Calculated properties

crystal & space group & system & measured & theory & remark & result \\
\hline
Zr3Ti2O10 & C2/m & - & - & GGA-PBEsol & - & atomic volume 10.4 Å³ per atom \\
antifluorite potassium selenide & - & - & density 2.29 g/cm³, a = 7.692 Å (antifluorite) & GGA-PBE & - & ρ_calc 2.270 g/cc; average nearest-neighbor distance ⟨dNN⟩ 3.342 angstrom; lattice parameter a 7.718 angstrom; ⟨d⟩ from the Se site to its 8 NNs 3.342 angstrom \\
WC-type chromium monocarbide & - & - & - & MACE-MPA-0 (machine-learned potential) & - & atomic volume 8.2 Å³ per atom \\
CdHg2S3 & Cm & -1% biaxial strain parallel to (100) & - & Stillinger-Weber (force field) & - & strain energy 1.945 meV/atom; direction-averaged in-plane stress σip (positive for tension) -1.260 GPa \\
CrOBr (chromium oxybromide) & - & two-dimensional (2D) nanosheet, under an in-plane biaxial strain of +3% & - & r2SCAN meta-GGA & - & largest local magnetic moment (spin contribution) 2.918 Bohr magnetons \\
TiZr3O8 & Pmmm & - & - & r2SCAN meta-GGA & - & atomic volume 10.6 Å³ per atom \\
NbWHf2O8 & Immm & with the lattice vectors of NbWTi2O8 & - & GGA-PBE & - & average DOS within approximately ±0.4 eV of the Fermi level 0.444 states/eV per atom \\
Pt2S3Se & P3m1 & with the lattice vectors of Sn2S3Se & - & PBE+D3(BJ) & doubtful: the gap is so narrow that the bands may be inverted & hole effective mass (harmonic mean over directions) 1.868 m₀ \\